LAK with a full core hole on r²SCAN geometries run on amorphous InGaZnO4, O atom (of a hydroxyl; neighbours Ga at 1.84 Å (which has 4 O), In at 2.12 Å (5 O); H at 1.042 Å; 1.04 Å from the defect) at interstitial H (charge +1; as a hydroxyl; nearest metals Ga at 2.3 Å, In at 2.7 Å, In at 2.8 Å, Ga at 2.8 Å and In at 3.0 Å), 1 eV broadening, energy scale calibrated to ZnO's measured peak (remark: not checked against measurements; a learned potential made the glass) finished: peak absorption cross section at the oxygen K edge (1st peak out of 2) = 0.88 Mb, maximum cross-section σ_max of O K-edge absorption peak 2 of 2 = 1.47 Mb